Calculated properties

At the harmonic transition-state theory on rev-vdW-DF2 level, the reaction SiH4* → SiH3* + H* on Mo(321) precovered with 10.8 F per nm² (1.11 nm² cell) (remark: this method missed its lab check on clean surfaces' barriers; the layer rearranges into a higher form than its reference, and a lower one may exist; the saddle has no imaginary mode on a rigid slab) shows a log10 kb (s⁻¹ per site, unit coverages) at 300 °C of 9.0.

At the harmonic transition-state theory on r²SCAN+rVV10//rev-vdW-DF2 level, the reaction SiH2I2* → SiHI2* + H* on Si-terminated tetragonal MoSi2(112) precovered with 4.0 N(CH3)2 per nm² (1.24 nm² cell) (remark: the same calculation in rev-vdW-DF2 missed its lab check on clean surfaces' barriers; the surface itself rearranges) shows a log10 kb (s⁻¹ per site, unit coverages) at 300 °C of 2.8.

At the harmonic transition-state theory on RPBE//rev-vdW-DF2 level, dissociation of adsorbed Si₂H₆ into SiH₃SiH₂* and H* on Si-terminated Mo₃Si(110) bearing 3.7 PF₃ per nm² (A = 1.35 nm²) (remark: the layer rearranges into a higher form than its reference, and a lower one may exist) shows a log10 kb (s⁻¹ per site, unit coverages) at 300 °C of 11.0 and a log10 of the reactive sticking coefficient at 300 °C, neglecting site blocking by the layer of -7.7.

At the harmonic transition-state theory on rev-vdW-DF2 level, Ir(cycloocta-1,5-diene)(C5H5)_ads + O_ads → Ir(cyclo[CH₂CH₂CHCHCH₂CHCHCH])(C5H5)_ads + OH_ads on the (100) facet of iridium (cod: 1,5-cyclooctadiene) (remark: this method missed its lab check on barriers; an adsorbate's ring lies on the surface, and has nearly left its metal) shows a log10 kb (s⁻¹ per site, unit coverages) at 300 °C of -27.5.

At the harmonic transition-state theory on rev-vdW-DF2 level, Pt–ring bond cleavage in Pt(cyclo[CCHCHCHCH])(CH₃)₃* on Pt(111) to give adsorbed Pt(CH₃)₃ and adsorbed cyclo[CCHCHCHCH] (remark: this method missed its lab check on barriers; the saddle has no imaginary mode on a rigid slab) shows a log10 kb (s⁻¹ per site, unit coverages) at 300 °C of 9.3.

At the harmonic transition-state theory on optB88-vdW//rev-vdW-DF2 level, the surface reaction SiH₃SiH₂* → SiH₃* + SiH₂* on the Si termination of HfSi(210) indexed with b < c < a (remark: the same calculation in rev-vdW-DF2 missed its lab check on barriers) shows a log10 kb (s⁻¹ per site, unit coverages) at 300 °C of 7.9.

At the harmonic transition-state theory on rev-vdW-DF2 level, the decomposition of SiH₂I₂* into SiHI₂* and H* over Si-terminated C54 TiSi₂(111) with N(CH₃)₂ preadsorbed at 3.7 × 10¹⁴ cm⁻² (A = 1.36 nm²) (remark: this method missed its lab check on clean surfaces' barriers; the layer rearranges into a higher form than its reference, and a lower one may exist) shows a log10 kb (s⁻¹ per site, unit coverages) at 300 °C of 1.0.

At the harmonic transition-state theory on RPBE//rev-vdW-DF2 level, the reaction RhCp(CO)2* → RhCp(CO)* + CO* on Rh(211) (remark: an adsorbate's ring lies on the surface, and has nearly left its metal; the path may not begin at the reactant's pose; it probably has a faster way to split) shows a log10 kb (s⁻¹ per site, unit coverages) at 300 °C of 8.6.

At the harmonic transition-state theory on optB88-vdW//rev-vdW-DF2 level, SiH₃Cl* dissociating into SiH₃* and Cl* on Ru/Si-terminated RuSi (CsCl type) (110) precovered with 16.5 Ru per square nanometre (A = 0.97 nm²) (remark: the same calculation in rev-vdW-DF2 missed its lab check on clean surfaces' barriers; the surface itself rearranges; the program warned about an electronic state; only an estimate, as no saddle converged; may be too fast, as any rise to the separated fragments isn't counted; a reactant or product has no intact minimum) shows a log10 kb (s⁻¹ per site, unit coverages) at 300 °C of -12.2.

At the harmonic transition-state theory on RPBE//rev-vdW-DF2 level, the decomposition of surface-bound CH₃CH₂OH to surface-bound CH₂CH₂OH and H on Ru(0001) with 5.9 coadsorbed CH₃ per nm² (A = 1.02 nm²) shows a log10 kb (s⁻¹ per site, unit coverages) at 300 °C of 5.2 and a log10 of the reactive sticking coefficient at 300 °C, neglecting site blocking by the layer of -17.5.

At the harmonic transition-state theory on RPBE//rev-vdW-DF2 level, HCO(ads) → CO(ads) + H(ads) on Al/Cu-terminated θ-CuAl₂(101) shows a log10 kb (s⁻¹ per site, unit coverages) at 300 °C of 10.1.

At the harmonic transition-state theory on RPBE//rev-vdW-DF2 level, the reaction Zr(CH3CH(CH2)CH3)CpCl2* → Zr(CH3C(CH2)CH3)CpCl2* + H* on Al-terminated D023-ZrAl3(110) (remark: a bond is so stretched that an adsorbate may be little more than its pieces; the barrier may be too low, as DFT didn't follow the whole path) shows a log10 kb (s⁻¹ per site, unit coverages) at 300 °C of 13.1.